At the GGA-PBEsol level, PrNdTe2 (No. 166) shows a Hubbard-I promotion energy of an f electron into empty conduction states of 4.5 eV.